Computed values

aminated monoclinic HfO2(001) slab (bridging NH2: 3.8 nm⁻², bridging OH: 3.8 nm⁻²) with 7.6 HF nm⁻² adsorbed, simulation cell with a 1.05 nm² cross-section parallel to the surface by r2SCAN+rVV10 (remark: a rebuilt layer, which a real surface needn't reach; the starting surface has a lower form) → pre-modification mean Bader charge, lifted surface N bonded to 1 added H -1.33 e, Bader charge after modification (mean), lifted surface N bonded to 1 added H -1.12 e
the reaction Mo(NH2)Cl2* → Mo(NH)Cl2* + H* on Mo/N-terminated β-Mo2N(001) by rev-vdW-DF2 (remark: this method missed its lab check) → reaction barrier measured from the adsorbed reactant 1.55 eV
Ge(100)-(2×1):H with one H per dimer atom, etch step (*Ge)GeF3 + H2O(g) → *GeH + GeF3(OH)(g) (H2O breaking the last Ge-Ge back bond; once the site has reacted with 2 HF), computational cell spanning 1.28 nm² in the surface plane by rev-vdW-DF2//r2SCAN+rVV10 (remark: not checked against measurements) → energy of adsorption before reaction (negative = favourable) -0.32 eV
bare Ru(0001), surface Ru atom (bonded to 9 Ru, and to Mo of the adsorbate; 0.1 Å above the adsorbate-free surface's top heavy atom) beside the adsorbed product of the step MoO2Cl2 → MoOCl2* + O*, coverage 0.99 per nm² by PBEsol ΔSCF on r2SCAN+rVV10 geometries (remark: its lab check passed, but had no case like this; the product may have lower forms) → Fermi-referenced Ru 3d5/2 XPS binding energy calibrated to a single measured peak 279.85 eV, EB(Ru 3d5/2) − EB(substrate Ru 3d5/2) -0.14 eV
cubic iridium (space group Fm-3m, #225), suspended (110)-oriented film, 1.09 nm in thickness,, 8 atomic layers thick, top surface covered by an ordered chlorine overlayer at 9.5 atoms nm⁻², T = 300 K, current ∥ [001] by r2SCAN meta-GGA (remark: not checked against measurements; magnetic here, unlike the bulk, perhaps spuriously; functionals differ widely on its moments; the adsorbed atoms are so close that they probably repel and overlap; for the clean film: a lower magnetic state may have been missed) → ballistic conductance ratio G/G_clean (same crystallographic direction) 0.782
adsorbed SiBr4 on amorphous Al2O3 at an OH coverage of 7.2 groups per nm², coverage 0.90 × 10¹⁴ cm⁻², molecular state by HSE06-D3//r2SCAN+rVV10 (remark: not checked against measurements; one small patch, and a learned potential made the glass; the surface is metastable, as it has a lower form; at best metastable, as a reacted form is lower in r2SCAN+rVV10) → adsorption energy (negative if bound) -1.15 eV
NiSi2 (space group Fm-3m), free-standing 1.24 nm thick (111) film, 12 atomic layers, both faces Si-terminated and cut 0.78 Å above the next Ni layer, with 8 F atoms/nm² adsorbed in an ordered layer on the top face, 300 K, current along [1-21] by r2SCAN meta-GGA (remark: not checked against measurements) → ballistic conductance per width G/W at -0.2 eV relative to the Fermi level 7.80 G₀/nm, ballistic conductance per width G/W at -0.1 eV relative to the Fermi level 7.56 G₀/nm, ballistic conductance per width G/W at +0.1 eV relative to the Fermi level 7.15 G₀/nm, ballistic conductance per width G/W at +0.2 eV relative to the Fermi level 8.29 G₀/nm
amorphous HfAl2O5, reaction Hf-O + H2O → Hf-OH + H-O of one molecule with one Hf-O bond, at one 2.23 Å bond picked as typical, with the attacked Hf bonded to 5 O, and the leaving O to 1 Al and 2 Hf at angles of 100° and 140° to the bond by PBE0-D3(BJ) on r2SCAN+rVV10 geometries (remark: the same calculation in r2SCAN+rVV10 missed its lab check on reaction energies; a learned potential made the glass; other bonds change too; the search is unsure in glasses with a metal; the molecule falls apart with no barrier) → ΔE_rxn (vs. free molecule + empty glass, negative = favourable) 0.20 eV
coherently strained Al0.25Ga0.75N on GaN(0001), N atom (bonded to 1 Al at 1.90 Å and 3 Ga at 1.92 to 1.99 Å; 2.3 Å from the defect's centre; 6.2 Å into the Al0.25Ga0.75N from the interface at the Ga face (0001) of GaN) at interstitial H (charge -1; 4.8 Å into the Al0.25Ga0.75N from the interface at the Ga face (0001) of GaN) in a stack by PBEsol ΔSCF on HSE06 geometries (remark: atoms' shifts narrowly missed their lab check; one small model of the interface; the alloy is an ordered stand-in) → change in the same atom's N 1s binding energy on introducing the defect -0.53 eV, initial-state N 1s binding energy shift relative to the same atom in the defect-free structure -0.48 eV, final-state contribution to the N 1s core-level shift relative to the same atom without the defect -0.05 eV
H interstitial in amorphous In-Ga-Zn-O (In:Ga:Zn = 10:1:1), N = 177 atoms, sample 7, EF − E_CBM = 0, with respect to ½H2 by HISS (remark: a learned potential made the glass; not checked against measurements) → defect formation energy at the lowest-energy site, q = +1 -1.05 eV, formation energy E_f at the most favorable site for charge -1, with the -1 state restricted to the hydride -0.12 eV
cubic diamond (carbon), copper at a substitutional site, charge 0, spin 3/2, about Td symmetry, nucleus: C with 4 C at 1.53 to 1.54 Å, 5.05 Å from the atom with the most spin, mean of 12 alike by HSE06 hybrid DFT → ¹³C hyperfine A-tensor eigenvalue closest to zero 1.01 MHz, intermediate-magnitude principal value of the ¹³C hyperfine tensor 1.13 MHz, A(¹³C) principal value (largest in magnitude) 2.32 MHz, part of the ¹³C hyperfine constant a_iso due to core-electron spin polarization -0.28 MHz
Si(111), with one Br on each top Si atom, etch step (*Si)3SiBr + Br(g) → (*Si)2SiBr2 + *Si• (Br• breaking the Si-Si back bond), 1.15 nm² cell by RPBE//r2SCAN+rVV10 (remark: not checked against measurements; a ligand bridges two atoms, which the equation doesn't show; its electronic state is in doubt; other bonds change too; the product isn't quite the equation's; without the halogen atom's spin-orbit coupling) → energy of reaction, separated reactants to product 1.98 eV
a-InGaZnO4 cooled at a rate of 3 × 10¹² K/s, Zn atom (neighbours O at 1.90, 1.93 and 2.04 Å; H at 1.71 Å; nearest metal Zn at 2.79 Å; 1.71 Å from the defect) at interstitial H (charge 0; as H on metal; nearest metals Zn at 1.7 Å, Zn at 1.7 Å, Ga at 2.8 Å, In at 3.1 Å and In at 3.2 Å) by LAK on r2SCAN geometries (remark: a learned potential made the glass; the structure isn't a minimum in HSE06; the isotropic part lacks core polarization; this form is never the stable one in HSE06) → a_iso(⁶⁷Zn) 1.0 MHz, ⁶⁷Zn HFC tensor principal value of least magnitude -1.0 MHz, principal value of A(⁶⁷Zn) with the second-largest magnitude -11.5 MHz, ⁶⁷Zn hyperfine principal value (largest in magnitude) 15.4 MHz
lone Re atom on a substrate-free h-BN monolayer with a four-atom hole left by taking out one B and its three nearest neighbours by r2SCAN+rVV10 (remark: this method missed its lab check; the path didn't fully converge; a second code binds it more weakly) → transition-state energy for penetration relative to the free atom -3.65 eV
In-Ga-Zn oxide (amorphous, 2:1:1 metal atomic ratio), O atom (bonded to 2 In and 1 Zn; 2.83 Å from the defect) at an O vacancy holding one H (charge +1; as H on metal; the missing O was bonded to 2 In and 1 Ga; nearest metals In at 2.1 Å, In at 2.4 Å, Zn at 2.6 Å, Ga at 2.7 Å and Zn at 3.1 Å) by HSE06 on r2SCAN geometries (remark: such values missed their lab check; a learned potential made the glass; the sign means little, as η is near 1) → ¹⁷O quadrupolar coupling constant C_Q -5.77 MHz
amorphous Si36F8O68 representing fluorosilicate glass (SiOF) with 7 at.% F, reaction Si-F + H2 → Si-H + HF of one molecule with one Si-F bond, at one 1.59 Å bond picked for a low transition state, with the attacked Si bonded to F at 1.59, O at 1.61, O at 1.61 and O at 1.61 Å, and the leaving F to 1 Si, in the product by r2SCAN+rVV10 (remark: the glass is a bond-switching model) → distance between the attacked Si and the attacking H of the molecule 1.47 angstrom
gaseous AlMe2(tBu)⁺, doublet, cation of: (tert-butyl)dimethylaluminium by ωB97X-D3(BJ) → Al partial atomic charge (Hirshfeld) 0.67 e, Hirshfeld partial charge on each Me ligand -0.07 e, t-butyl Hirshfeld charge 0.47 e, unpaired spin population on aluminum from Hirshfeld analysis 0.13, Hirshfeld spin on each CH₃ ligand 0.03, Hirshfeld spin population on the tert-butyl ligand 0.80
TiSi2 (space group Fddd), randomly placed Ti atoms on Si sites, 6.2 per 100 lattice sites, or 9% of the Si sites by DFT (PBEsol) → crystallographic density Dx 4.23 g cm⁻³, relative volume difference from the pristine crystal with the same number of sites (uncertain by 0.5 percentage points or more) 2.2 %
breaking of the Ge-O bond in a cluster model of GeO2, Ge(OH)F2-OGe(OH)3, by HF with H3O⁺ participation in the aqueous phase, with 3 extra water molecules treated explicitly, 1 mol L⁻¹ preassembled etchant, via an associative pathway by ωB97M-V/SMD//B3LYP-D4 (remark: this method missed its lab check; the change with temperature is unreliable) → Gibbs free energy of activation ΔG‡ at 80 °C for the greatest climb from the reactants or any previously reached minimum (whether or not on the path) 43.6 kJ/mol, log10(k_Eyring/s⁻¹) per bond at 80 °C with 1 mol/L pre-associated etchant 6.4
gas-phase reaction MoMe6 + H2O → MoMe5(OH) + CH4 by ωB97M(2)//PBE0-D3(BJ) (remark: not checked against measurements) → heat of reaction at 298 K (ΔH, negative if exothermic) -130.5 kJ/mol
substitutional F at the O site in a-InGaZnO with In:Ga:Zn = 2:1:2, Fermi level at the CB minimum, reservoirs ½F2 and ½O2 by HISS (remark: a learned potential made the glass; not checked against measurements; some sites trap no further electrons) → SD of E_form over sites (charge state +1) 0.39 eV
cubic copper (space group Fm-3m, #225), manganese as a solute on the (100) face, Mn atom adsorbed at the step, Mn–Mn spacing 7.6 Å along it, steps running along [011] between 11.4 Å terraces on non-reconstructed vicinal (9 -1 1) by r2SCAN+rVV10 on rescaled PBEsol geometries → magnetic moment on the Mn atom 4.3 μ_B
β-Si3N4 (space group P63/m), interstitial Al, charge +3, no free-carrier scattering, 1e20 defects/cm³, averaged over directions by r2SCAN + T-matrix and Boltzmann transport (remark: this method missed its lab check on dopants that give free carriers; the defect's scattering is probably a little low; this method makes the pure crystal's conductivity far too high) → extra thermal resistivity at T = 300 K 3.8 m K/kW
amorphous TiO2 with 4.1 OH per nm², reaction O-H* + Hf(MeCp)2Me(OMe) → O-Hf(MeCp)2Me* + MeOH (Hf(MeCp)2Me(OMe) = methoxo(methyl)bis(methylcyclopentadienyl)hafnium), 1.46 nm² cell, gas at 10 Pa by transition-state theory on rev-vdW-DF2//r2SCAN+rVV10 (remark: this method missed its lab check on sticking probabilities; one patch of a glass that a learned potential made; with estimated vibrations) → log10 of the net rate per site in s⁻¹ at 150 °C, ignoring competing reactions 4.1, log10 of the net rate per site in s⁻¹ at 250 °C, ignoring competing reactions 4.0, log10 of the net rate per site in s⁻¹ at 350 °C, ignoring competing reactions 3.4, log10 of the net rate per site in s⁻¹ at 450 °C, ignoring competing reactions 2.5
AlF3/α-AlF3(01-12) with one AlF3 unit added, reaction Al* + 3 F* + SiCl4(g) → AlF2Cl(g) + SiFCl3(g) at the added Al atom (originally bonded to 5 F), simulation cell with a 1.92 nm² cross-section parallel to the surface by ωB97M-V//r2SCAN+rVV10 (remark: r2SCAN+rVV10 missed its lab check on which materials etch) → overall reaction energy, normalised to the number of atoms removed 3.01 eV
ZnO in the wurtzite structure with 4.17% of its O atoms removed without charge compensation, unstrained single-domain Zn48O46 supercell by r2SCAN+rVV10 → clamped-ion piezoelectric coefficient e33 -0.69 C m⁻², internal-strain term of e33 1.95 C m⁻², elastic stiffness coefficient C33, clamped-ion contribution 308 GPa
an isolated pair of neutral Li and C atoms, lowest electronic state found, relative to the separate atoms by scalar-relativistic ωB97M-V (remark: not checked against measurements) → interaction energy at a separation of 0.05 Å 3906.1 eV, interaction energy at a separation of 0.07 Å 2527.4 eV, interaction energy at a separation of 0.1 Å 1549.7 eV, interaction energy at a separation of 0.125 Å 1121.0 eV, interaction energy at a separation of 0.15 Å 848.1 eV, interaction energy at a separation of 0.2 Å 523.8 eV
bare (001) face of GaAs with the β-type centered (4×4) reconstruction, reaction Al(CH3)3(g) → Al(CH3)2* + CH3* (dissociative adsorption) at the two atoms of one dimer (bare As and bare As), dimer in the middle position of its block, in-plane cell area 1.28 nm² by transition-state theory on rev-vdW-DF2//r2SCAN+rVV10 (remark: r2SCAN+rVV10 missed its lab check on barriers) → log₁₀ of the rate of crossing the barrier from the gas, per free site, in s⁻¹, at p = 1 Torr and T = 400 °C -7.1, log₁₀ of the rate of crossing the barrier from the gas, per free site, in s⁻¹, at p = 1 Torr and T = 550 °C -5.7, log₁₀ of the rate of crossing the barrier from the gas, per free site, in s⁻¹, at p = 1 Torr and T = 700 °C -4.8, base-10 logarithm of the rate constant (s⁻¹) at 400 °C, with the adsorbed state as the initial state 1.2, base-10 logarithm of the rate constant (s⁻¹) at 550 °C, with the adsorbed state as the initial state 3.2, base-10 logarithm of the rate constant (s⁻¹) at 700 °C, with the adsorbed state as the initial state 4.6
third intermediate in the aqueous cleavage of the Nb-O bond of NbO(OH)2-ONbO(OH)2 (a cluster model of Nb2O5) by H3PO4, 3 further explicit waters, etchant at 1 mol/L, a path on which the metal first binds the new group; at this point: with the bond whole and a new group other than water on the metal by B3LYP-D4/C-PCM → internuclear distance of the scissile Nb–O bond to the leaving group 2.036 angstrom
cyclo[CH(SiI2)CHCHCHCH] adsorbed on Si-terminated hexagonal MoSi2(10-11) by optB88-vdW//rev-vdW-DF2 (remark: the same calculation in rev-vdW-DF2 missed its lab check; the surface itself rearranges; some starts fell apart, so it may be short-lived) → formation energy relative to HI(g), SiH4(g), CH4(g) and H2(g) 2.62 eV
reactant complex of the gas-phase reaction CoCp(CO) + Si(OH)(OSiH3)3 → CoH(OSi(OSiH3)3)Cp(CO), triplet; second reactant: a molecular model of a lone silanol; surface modeled: silica by r2SCAN-D4//ωB97X-D3(BJ) (remark: not checked against measurements) → enthalpy relative to the separated reactants at 298 K -44.0 kJ/mol
indium gallium oxide (amorphous, 1 In per 5 Ga), Ga atom (neighbours O at 1.91, 1.92, 2.02, 2.09 and 2.25 Å; H at 1.66 Å; nearest metal Ga at 3.02 Å; 1.66 Å from the defect) at interstitial H (charge -1; as H on metal; nearest metals Ga at 1.7 Å, In at 2.3 Å, Ga at 2.5 Å, In at 2.8 Å and In at 3.1 Å) by r2SCAN ΔSCF (remark: not checked against measurements; a learned potential made the glass; usually not the lowest form at this charge; without the cell's charged background, about 0.2 eV higher per unit of positive charge) → Ga 2p chemical shift in binding energy, referenced to the average of all Ga sites in the defect-free film -0.58 eV